Calculated properties

transition-state theory on optB88-vdW//r²SCAN+rVV10 predicts that tricarbonyl(trimethylenemethane)ruthenium adsorbed on a full inhibitor layer of 2,2,6,6-tetramethyl-3,5-heptanedione (enol) (bound by Hthd + NH2* → C11H19O2* + NH3; 1.7 per nm²), less one molecule per cell, on non-crystalline Si₃N₄ with 4.3 surface NH₂ and 4.3 surface NH per square nanometer (1.16 nm² cell) (remark: not checked against measurements; one patch of a glass that a learned potential made; the reference layer relaxed to a lower form; the slab has a lower form; with estimated vibrations) has a Arrhenius activation energy of molecular desorption (250 °C) of 0.84 eV, a log10 of the rate constant of molecular desorption in s⁻¹ (150 °C) of 7.5, a log10 of the rate constant of molecular desorption in s⁻¹ (250 °C) of 9.5 and a log10 of the rate constant of molecular desorption in s⁻¹ (350 °C) of 10.7.
transition-state theory on optB88-vdW//r²SCAN+rVV10 predicts that isopropoxodimethylaluminium adsorbed on a full inhibitor layer of (dimethylamino)trimethylsilane (bound by SiMe3(NMe2) + H* → SiC3H9* + C2H7N; 2.8 per nm²) on OH-terminated amorphous SiO₂ (4.1 OH nm⁻²) (1.45 nm² cell) (remark: not checked against measurements; one patch of a glass that a learned potential made; the slab has a lower form; with estimated vibrations) has a Arrhenius activation energy of molecular desorption (250 °C) of 0.70 eV, a log10 of the rate constant of molecular desorption in s⁻¹ (150 °C) of 9.2, a log10 of the rate constant of molecular desorption in s⁻¹ (250 °C) of 10.8 and a log10 of the rate constant of molecular desorption in s⁻¹ (350 °C) of 11.9.
transition-state theory on optB88-vdW//r²SCAN+rVV10 predicts that bis(ethylbenzene)molybdenum adsorbed on a full inhibitor layer of 3-hexyne (bound by hexyne → C6H9* + ½ H2; 3.4 per nm²), less one molecule per cell, on clean (110) facet of W (1.48 nm² cell) (remark: not checked against measurements; a structure isn't fully relaxed; with estimated vibrations) has a Arrhenius activation energy of molecular desorption (250 °C) of 1.17 eV, a log10 of the rate constant of molecular desorption in s⁻¹ (150 °C) of 4.5, a log10 of the rate constant of molecular desorption in s⁻¹ (250 °C) of 7.2 and a log10 of the rate constant of molecular desorption in s⁻¹ (350 °C) of 9.0.
transition-state theory on r²SCAN+rVV10 gives tricarbonyl(trimethylenemethane)ruthenium adsorbed on a full inhibitor layer of pentanenitrile (bound by BuCN → C5H8N* + ½ H2; 2.5 per nm²), less one molecule per cell, on bare Ru(0001) (1.57 nm² cell) (remark: not checked against measurements; with estimated vibrations) a Arrhenius activation energy of molecular desorption (250 °C) of 3.37 eV, a log10 of the prefactor of molecular desorption in s⁻¹ (250 °C) of 18.2, a log10 of the rate constant of molecular desorption in s⁻¹ (150 °C) of -22.0, a log10 of the rate constant of molecular desorption in s⁻¹ (250 °C) of -14.3 and a log10 of the rate constant of molecular desorption in s⁻¹ (350 °C) of -9.1.
transition-state theory on rev-vdW-DF2//r²SCAN+rVV10 predicts that tetraisopropoxohafnium adsorbed on bare TiN(100) (1.78 nm² cell) (remark: not checked against measurements) has a Arrhenius activation energy of molecular desorption (250 °C) of 3.35 eV, a log10 of the rate constant of molecular desorption in s⁻¹ (150 °C) of -16.4, a log10 of the rate constant of molecular desorption in s⁻¹ (250 °C) of -8.7, a log10 of the rate constant of molecular desorption in s⁻¹ (350 °C) of -3.6 and a log10 of the rate constant of molecular desorption in s⁻¹ (450 °C) of 0.1.